Computed values

BEEF-vdW gives InGa3Te10 (Cm) (remark: doubtful: it includes the strain energy of another functional's geometry) an energy of mixing from Ga2Te5 and In2Te5 in the Cmc21 structure of 3.929 meV/atom.
DFT (LDA) gives monoclinic Ga1 In3 Te10 (Cm) (remark: doubtful: it includes the strain energy of another functional's geometry) an energy of mixing from Ga2Te5 and In2Te5 in the Cmc21 structure of 2.573 meV/atom.